rVV10 predicts that AlS (aluminum monosulfide) [P6$_{3}$/mmc] (remark: without LO-TO splitting) has a maximum zone-center phonon frequency (no LO-TO splitting) of 481 1/cm. SOGGA11-X gives PtHfSr$_{2}$O$_{6}$ [C2/m] (-1.5% biaxial strain in the (001) plane) a computed energy gap of 5.86 eV. r²SCAN gives NbHf$_{3}$N$_{4}$ [Pmm2] a cell volume per atom of 11.6 A^3/atom. CHGNet 0.3.0 (machine-learned potential) predicts that Pd$_{3}$Co [P4/mmm] (+2% biaxial strain in the (001) plane) (remark: without LO-TO splitting) has a maximum zone-center phonon frequency (no LO-TO splitting) of 160 1/cm.